Simulation summary

Within HSE, a neutral Ti vacancy in Sr2TiTaO6 (Fm-3m) (40-atom cell, from the pure elements) (remark: doubtful: it includes the strain energy of another functional's geometry) is found to have a ΔE$_f$ of 3.84 eV.
The neutral Al vacancy (site 4 of 5) in Ti$_3$CoAl$_8$ (P2/m) (24-atom cell, chemical potentials of the pure elements) was studied in HSE (remark: doubtful: it includes the strain energy of another functional's geometry), where its ΔE$_f$ equals 2.85 eV.
Within GGA-PBEsol, a neutral Mg self-interstitial in MgZnO$_2$ (Pmc2$_1$) (32-atom cell, chemical potentials of the pure elements) is found to have a ΔE$_f$ of 1.49 eV.
A neutral Ta-on-Fe antisite in HfTaFe$_4$ (F$\bar{4}$3m) (24-atom cell, chemical potentials of the pure elements) was studied in GGA-PBEsol, where its ΔE$_f$ equals 0.86 eV.
Within GGA-PBEsol, a neutral Ni-on-Sb antisite (4-fold site) in La$_2$IrNi$_4$Sb$_3$ (P$\bar{4}$m2) (30-atom cell, chemical potentials of the pure elements) is found to have a ΔE$_f$ of 1.37 eV.
A neutral Cd-on-Hg antisite in Mg$_3$Cd$_2$HgTe$_6$ (P3m1) (48-atom cell, chemical potentials of the pure elements) was studied in r²SCAN, where its ΔE$_f$ equals -0.75 eV.
Within MACE-MPA-0 (machine-learned potential), a neutral Ag-on-Pt antisite (site 3 of 4) in V2Pt9Ag (P4/mmm) (24-atom cell, from the pure elements) is found to have a ΔE$_f$ of 1.04 eV.
Within r²SCAN, a neutral Pt vacancy in WPt12 (Im-3) (26-atom cell, W-rich) is found to have a ΔE$_f$ of 1.03 eV.
A neutral O interstitial in Bi$_2$Se$_3$ (R$\bar{3}$c) (30-atom host supercell, Se-rich regime) was studied in optB88-vdW (remark: doubtful: it includes the strain energy of another functional's geometry), where its ΔE$_f$ equals -0.63 eV.
A neutral Mo-on-Ti antisite (12-fold site) in Ti$_3$WMo$_2$B$_4$ (Amm2) (30-atom cell, chemical potentials of the pure elements) was studied in HSE (remark: doubtful: it includes the strain energy of another functional's geometry), where its ΔE$_f$ equals 0.57 eV.
The neutral C vacancy in Sc$_2$Mn$_2$CSi$_2$ (I4/mmm) (35-atom cell, chemical potentials of the pure elements) was studied in GGA-PBEsol, where its ΔE$_f$ equals 0.25 eV.
Within HSE, the neutral Fe vacancy in CaFe$_4$Al$_8$ (I4/mmm) (26-atom cell, chemical potentials of the pure elements) (remark: doubtful: it includes the strain energy of another functional's geometry) is found to have a ΔE$_f$ of 1.68 eV.
The neutral Ga vacancy (5-fold site) in SrRhGa$_6$ (P4/mmm) (32-atom cell, chemical potentials of the pure elements) was studied in PET-MAD-S 1.6 (machine-learned potential), where its ΔE$_f$ equals 1.07 eV.
Within r²SCAN, a neutral V vacancy in VIrRh2 (P4/mmm) (32-atom cell, from the pure elements) is found to have a ΔE$_f$ of 3.49 eV.
Within r²SCAN, the neutral Ni vacancy in Fe$_2$Co$_5$Ni (I4/mmm) (32-atom cell, chemical potentials of the pure elements) is found to have a ΔE$_f$ of 1.84 eV.
Within GGA-PBEsol, the neutral Co vacancy (6-fold site) in FeCo$_2$ (R3m) (24-atom host supercell, Fe-rich regime) is found to have a ΔE$_f$ of 0.80 eV.
Within SCAN+rVV10, the neutral Mn vacancy in Rb$_2$MnCl$_5$Br (I4mm) (36-atom cell, chemical potentials of the pure elements) (remark: doubtful: it includes the strain energy of another functional's geometry) is found to have a ΔE$_f$ of 6.24 eV.
Within LDA, the neutral In vacancy (next to 2 As and 2 P) in In$_4$GaP$_4$As (I$\bar{4}$m2) (30-atom cell, chemical potentials of the pure elements) (remark: doubtful: it includes the strain energy of another functional's geometry) is found to have a ΔE$_f$ of 3.13 eV.
Within WC, a neutral P-on-Al antisite in Ga$_3$AlPAs$_3$ (Pmm2) (32-atom cell, chemical potentials of the pure elements) is found to have a ΔE$_f$ of 2.75 eV.
Within SevenNet-0 (machine-learned potential), a neutral Sn-on-Cu antisite in Ni$_6$AuCu$_2$Sn$_3$ (I4/mmm) (24-atom cell, chemical potentials of the pure elements) (remark: doubtful: it relaxed to a cell whose proportions differ from the given one's by over 8%) is found to have a ΔE$_f$ of 0.76 eV.
The neutral Ga vacancy (next to 4 Al and 8 Ga) in Ga$_6$AlSn (P4/mmm) (32-atom cell, chemical potentials of the pure elements) was studied in HSE (remark: doubtful: it includes the strain energy of another functional's geometry), where its ΔE$_f$ equals 0.03 eV.
A neutral Zr vacancy (site 5 of 5) in Zr4CN3 (P-1) (32-atom cell, from the pure elements) was studied in PET-MAD-S 1.6 (machine-learned potential), where its ΔE$_f$ equals 3.13 eV.
Within HSE, a neutral O interstitial in Mg4SnSiO8 (C2/m) (28-atom cell, from the pure elements) is found to have a ΔE$_f$ of 1.68 eV.
Within TPSS, the neutral Pt vacancy (site 4 of 4) in Mg$_2$Pt$_9$Ga (P4/mmm) (24-atom cell, chemical potentials of the pure elements) (remark: doubtful: it includes the strain energy of another functional's geometry) is found to have a ΔE$_f$ of 1.45 eV.
Within rev-vdW-DF2, a neutral La self-interstitial in La$_3$Te$_2$S (P$\bar{3}$m1) (24-atom cell, chemical potentials of the pure elements) (remark: doubtful: it includes the strain energy of another functional's geometry) is found to have a ΔE$_f$ of 3.49 eV.
Within r2SCAN+rVV10, the neutral Zr vacancy (7-fold site) in Zr$_5$Pb$_3$Sb (P6$_3$/mcm) (36-atom cell, chemical potentials of the pure elements) is found to have a ΔE$_f$ of 1.96 eV.
Within SevenNet-0 (machine-learned potential), a neutral Ge vacancy (site 1 of 3) in Pd4PtNiGe3 (P1) (27-atom cell, from the pure elements) is found to have a ΔE$_f$ of 1.51 eV.
Within PET-OMat-S (machine-learned potential), a neutral Rh vacancy in VRhSb (F-43m) (24-atom cell, from the pure elements) is found to have a ΔE$_f$ of 2.18 eV.
Within PET-OMat-S (machine-learned potential), a neutral Pd-on-Ni antisite (site 1 of 3) in Hf2PdNi3Al2 (P-4m2) (32-atom cell, from the pure elements) is found to have a ΔE$_f$ of -0.15 eV.
The neutral Ir vacancy in Zr$_3$Ti$_2$Ir$_3$ (P6$_3$/mcm) (32-atom cell, chemical potentials of the pure elements) was studied in GGA-PBEsol, where its ΔE$_f$ equals 3.65 eV.
Within GGA-PBEsol, the neutral Li vacancy (site 1 of 2) in Li$_2$YScSe$_4$ (P2/m) (32-atom cell, chemical potentials of the pure elements) is found to have a ΔE$_f$ of 2.83 eV.
A neutral S vacancy (site 3 of 6) in Nb2Pt3S6Se4 (P3m1) (45-atom cell, from the pure elements) was studied in HSE06+D3(BJ) (remark: doubtful: it includes the strain energy of another functional's geometry), where its ΔE$_f$ equals 2.62 eV.